Simulation summary

With r2SCAN on HSE06 geometries, we obtain for S on O's site next to W on Hf's site in monoclinic HfO2 [P21/c] (charge +1, spin 1/2, on the O site with 4 Hf at a mean 2.20 Å, about C1 symmetry, nucleus: W with 6 O at 1.86 to 2.37 Å and 1 S at 2.27 Å, part of the defect and with the most spin) (remark: transition-metal guests' couplings missed their lab check; the orbital term is left out, and may be large; the isotropic part lacks core polarization; in a test radical the isotropic part was over 25% off the all-electron value) an anisotropic ¹⁸³W hyperfine coupling constant b (A∥ = a + 2b) of 29.9 MHz.